LiNpSb2O8 (Cmmm, no. 65) | r2SCAN+U | ⟨q_Bader⟩(Li): 0.92 e | ⟨q_Bader⟩(Np): 2.77 e | ⟨q_Bader⟩(Sb): 3.05 e | ⟨q_Bader⟩(O): -1.22 e
SrY2Ir2 (I4/mmm, no. 139) | DFT (r2SCAN) | average interband contribution to Im(ε) in the 800–2500 nm range: 24
RhPd2Ga8 (C2/m) | DFT (r2SCAN) | resistivity–mean free path product along the worst axis: 20.6 ×10⁻¹⁶ Ω m²
Mg2FeCo3 (R-3m, no. 166) | DFT (r2SCAN) | m(Mg): -0.13 Bohr magnetons | m(Fe): 2.81 Bohr magnetons | m(Co): 1.82 Bohr magnetons